Computed values

gaseous ZnEt2(NH2Me); PBE0-D3(BJ); Zn-C distance (centre to ligand): 1.970 Å; Zn-N distance (centre to ligand): 2.311 Å; intrinsic atomic orbital charge on the central Zn: 1.21 e; Bader charge on the central Zn: 0.85 e
gaseous ZnPh2; PBE0-D3(BJ); Zn-C distance (centre to ligand): 1.916 Å; intrinsic atomic orbital charge on the central Zn: 1.19 e; Bader charge on the central Zn: 0.85 e